Formula, Space group, System, Functional, Magnetic moment per atom [Bohr magnetons per atom]
Mn3Mo, Immm, (001)-plane biaxial strain: -2.4%, DFT (PBEsol), 0.75
Zr2Ti2CoIrSi4, C222, -, DFT (PBEsol), 0.10